First-principles data

1. amorphous In-Ga-Zn oxide (In:Ga:Zn = 3:1:1), In atom (bonded to 5 O and 1 H; to 6 O without the defect; 2.03 Å from the defect) at interstitial H (charge -1; as H on metal; nearest metals In at 2.0 Å, In at 2.0 Å, In at 2.8 Å, In at 2.9 Å and In at 3.0 Å): DFT-r2SCAN (remark: not checked against measurements; a learned potential made the glass; usually not the lowest form at this charge; includes a lasting rearrangement of the glass; without the cell's charged background, about 0.2 eV higher per unit of positive charge; with the core hole its sign may differ) In 1s binding energy shift without final-state effects, relative to the In average in the defect-free film -0.06 eV, defect-induced initial-state shift in the In 1s binding energy of the same atom 0.08 eV
2. gaseous ZnMe(OH), name: hydroxo(methyl)zinc: ωB97X-D3(BJ) Hirshfeld charge on Zn 0.54 e, Hirshfeld charge of the methyl ligand -0.20 e, net Hirshfeld charge of the hydroxide ligand -0.33 e
3. amorphous InGaZnO$_4$, O atom (bonded to 1 In and 2 Ga; 2.73 Å from the defect) at interstitial H (charge -1; as H on metal; nearest metals Zn at 1.6 Å, Ga at 1.8 Å, Ga at 2.7 Å, In at 3.1 Å and Ga at 3.3 Å): LAK on r2SCAN geometries (remark: such values missed their lab check; a learned potential made the glass; usually not the lowest form at this charge) ¹⁷O NMR quadrupolar coupling parameter C_Q 4.51 MHz
4. wurtzite AlN (P63mc), Mo migration by the interstitial mechanism, path: the lowest for long-range travel within one plane, charge +2: DFT-r2SCAN (remark: the supercell may bias an open shell's anisotropy; not checked against measurements) migration energy E$_m$ at ΔV/V$_0$ = -1.5% (hydrostatic) 2.272 eV, migration energy E$_m$ at ΔV/V$_0$ = +1.5% (hydrostatic) 2.254 eV, E$_m$ at -2% biaxial (001) in-plane strain 2.118 eV, E$_m$ at +2% biaxial (001) in-plane strain 2.405 eV, diffusion barrier for the most favourable orientation under uniaxial [100] loading, strain -1% 2.235 eV, diffusion barrier for the most favourable orientation under uniaxial [100] loading, strain +1% 2.293 eV
5. Σ59 (7-13)[11-2] symmetric tilt grain boundary in rock-salt ZrN: PBEsol + Landauer transport (remark: the same calculation in r2SCAN missed its lab check on pure metals' clean boundaries) AR 1.48 fΩ m², average electron reflection coefficient 62.1 %, ballistic Landauer conductance per unit area 0.4181 ×10¹⁵ S/m²
6. clean W(110) surface, reaction [C5H4N]* + HfI4 → I* + [C5H4N]HfI3* at a full inhibitor layer of pyridine (bound by pyridine → C5H4N* + ½ H2; 4.7 per nm²), 1.48 nm² cell, gas at 10 Pa: transition-state theory on r2SCAN+rVV10 (remark: not checked against measurements; from a constrained structure, not a true saddle; the product can fall back, so it assumes a further step that takes 1 s; with estimated vibrations) log10 of net reaction events per site per second at 150 °C, disregarding competing reactions -26.4, log10 of net reaction events per site per second at 250 °C, disregarding competing reactions -24.1, log10 of net reaction events per site per second at 350 °C, disregarding competing reactions -22.5
7. SiH3Cl adsorbed on Ir(111): r2SCAN+rVV10//rev-vdW-DF2 (remark: the same calculation in rev-vdW-DF2 missed its lab check on binding energies; some starts fell apart, so it may be short-lived) adsorption free energy in the harmonic approximation at 200 °C and 10 Pa 0.52 eV, adsorption free energy in the harmonic approximation at 300 °C and 10 Pa 0.73 eV, adsorption free energy in the harmonic approximation at 400 °C and 10 Pa 0.95 eV
8. monoclinic HfO2 (P21/c), F on O's site next to interstitial N, charge +1, spin 1/2, on the O site with 3 Hf at a mean 2.08 Å, about C1 symmetry, nucleus: Hf with 7 O at 2.04 to 2.31 Å and 1 N at 2.78 Å, 2.78 Å from the atom with the most spin: PBEsol on HSE06 geometries (remark: this charge is never the stable one) spin density integrated over the atom's Voronoi cell 0.007 electrons